First-principles data

Within r2SCAN+rVV10, CaSnCl4 (C2/m, monoclinic) is found to have a mean electron effective mass of 0.96 electron masses.